Calculated properties

With r²SCAN on HSE06 geometries, we obtain for a complex of substitutional As on the N site and substitutional Mn on the Ga site in wurtzite GaN (charge +1, spin 3/2, about Cs symmetry, nucleus: Ga with 4 N at 1.92 to 1.98 Å, 2.88 Å from the atom with the most spin) a ⁶⁹Ga quadrupole coupling constant of 16.0 MHz and a Voronoi spin population of the atom of 0.004 electrons.